Simulation summary

Zn6Te5S (Cm)
functional: r²SCAN+rVV10
remark: doubtful: it includes the strain energy of another functional's geometry
energy of mixing from ZnTe and ZnS in the R-3m structure: 15.13 meV/atom